{"formula": "initially clean SrO-terminated tetragonal SrTiO3(001) slab with 9.9 HF per square nanometre adsorbed", "case": "removal of one surface atom as H2O(g), periodic surface cell, 1.21 nm² in area", "xc": "HSE06//r²SCAN+rVV10", "remark": "not checked against measurements; a rebuilt layer, which a real surface needn't reach; an upper bound", "removal energy (at the easiest site found, with any ligands taken from the surface) [eV]": 0.63}
{"formula": "originally adsorbate-free Si(111) in the (2×2) adatom/rest-atom reconstruction, with 11.7 Cl nm⁻² added by adsorption", "case": "removal of one surface atom as SiCl3(g), periodic surface cell, 1.53 nm² in area", "xc": "r²SCAN+rVV10", "remark": "not checked against measurements; a rebuilt layer, which a real surface needn't reach; an upper bound", "removal energy (at the easiest site found, with any ligands taken from the surface) [eV]": 1.86}
{"formula": "initially clean Ag(111) after adsorption of 10.4 S atoms per nm²", "case": "removal of one surface atom as Ag(g), periodic surface cell, 0.86 nm² in area", "xc": "r²SCAN+rVV10", "remark": "not checked against measurements; a rebuilt layer, which a real surface needn't reach; an upper bound", "removal energy (at the easiest site found, with any ligands taken from the surface) [eV]": 3.42}
{"formula": "initially bare diamond(100), with symmetric dimers (2×1), after adsorbing 2.0 Cl per nm²", "case": "removal of one surface atom as CCl(g), 1.01 nm² cell", "xc": "RPBE//r²SCAN+rVV10", "remark": "not checked against measurements; an upper bound; its electronic state is in doubt; r2SCAN+rVV10's magnetism here may be an artefact", "removal energy (at the easiest site found, with any ligands taken from the surface) [eV]": 7.41}
{"formula": "initially bare 4H-SiC(11-20) after adsorption of 18.6 H per nm²", "case": "removal of one surface atom as SiH3(g), periodic surface cell, 1.07 nm² in area", "xc": "rev-vdW-DF2//r²SCAN+rVV10", "remark": "not checked against measurements; a rebuilt layer, which a real surface needn't reach; an upper bound", "removal energy (at the easiest site found, with any ligands taken from the surface) [eV]": 3.05}
{"formula": "initially bare Si0.5Ge0.5(100), with buckled dimers (p(2×2)), after adsorbing 3.3 O per nm²", "case": "removal of one surface atom as SiO(g), 1.23 nm² cell", "xc": "RPBE//r²SCAN+rVV10", "remark": "not checked against measurements; a rebuilt layer, which a real surface needn't reach; an upper bound; one random arrangement of the alloy", "removal energy (at the easiest site found, with any ligands taken from the surface) [eV]": 2.35}
{"formula": "Ge(100)-(2×1) with singly H-capped dimer atoms and 6.3 O/nm² adsorbed", "case": "removal of one surface atom as GeO(g), periodic surface cell, 1.28 nm² in area", "xc": "r²SCAN+rVV10", "remark": "not checked against measurements; a rebuilt layer, which a real surface needn't reach; an upper bound", "removal energy (at the easiest site found, with any ligands taken from the surface) [eV]": 3.94}
{"formula": "previously adsorbate-free (110) face of GaAs loaded with 8.9 HCl per square nanometer", "case": "removal of one surface atom as AsCl3(g), periodic surface cell, 1.35 nm² in area", "xc": "rev-vdW-DF2//r²SCAN+rVV10", "remark": "not checked against measurements; a rebuilt layer, which a real surface needn't reach; an upper bound", "removal energy (at the easiest site found, with any ligands taken from the surface) [eV]": 4.36}
{"formula": "initially clean W(100) after adsorption of 30.0 F atoms per nm²", "case": "removal of one surface atom as WF5(g), periodic surface cell, 0.80 nm² in area", "xc": "RPBE//r²SCAN+rVV10", "remark": "not checked against measurements; a rebuilt layer, which a real surface needn't reach; an upper bound; r2SCAN+rVV10's magnetism here may be an artefact", "removal energy (at the easiest site found, with any ligands taken from the surface) [eV]": 0.96}